First-principles data

## ZrV2Ga4 (I4/mmm, no. 139)
HSE06 results
density of states within about 0.2 eV of the Fermi level: 0.251 states/eV per atom

## Rh2B (Pnma), (010) surface, 7.5 Å film
SG4 results
density of states within about 0.2 eV of the Fermi level: 1.064 states/eV per atom

## CaY2Te3 (P-3m1), (11-20) surface, 4.4 Å film
PBEsol results
density of states within about 0.2 eV of the Fermi level: 0.614 states/eV per atom

## HfTi3C2N2 (R3m, no. 160), (11-20)-oriented surface, 6.1 Å thick film
HSE06 results
density of states within about 0.2 eV of the Fermi level: 0.382 states/eV per atom